DFT results

With PBEsol+SOC, we obtain for Co$_{2}$NiAl in Fm-3m a magnetic moment of 0.59 μB per atom. Calculations on CaMoF$_{6}$ in Fm-3m with PBEsol+SOC yield a magnetic moment of 0.25 μB per atom. With hybrid DFT (HSE06), we obtain for RbCaVI$_{2}$Cl$_{4}$ in C2 (AFM, alternating (010) planes) a magnetic moment of 0.00 μB per atom. Calculations on PuRu in Pm-3m with PBEsol+SOC (remark: doubtful) yield a magnetic moment of 1.92 μB per atom. With DFT-PBEsol, we obtain for brownmillerite Sr$_{2}$Fe$_{2}$O$_{5}$ in Pbcm a magnetic moment of 0.89 μB per atom. With hybrid DFT (HSE06), we obtain for NpH$_{2}$ in Fm-3m (remark: not the ground state) a magnetic moment of 1.18 μB per atom. With TM, we obtain for MnFeSe$_{2}$ in P-4m2 a magnetic moment of 0.92 μB per atom. Calculations on Ni in Fm-3m (+0.75% uniaxial strain along [111]) with DFT (LDA) yield a magnetic moment of 0.58 μB per atom. Experimentally, unstrained Ni (Fm-3m) has a saturation moment per atom of 0.6 μB (bulk value).